{"compound": "SrAgAl6", "space_group": "P4/mmm, #123", "system": "Cu-on-Ag substitution, 1 in every 4 substituted", "method": "mBEEF", "density of states N(E) averaged over approximately EF ± 0.4 eV [states/eV per atom]": 0.257}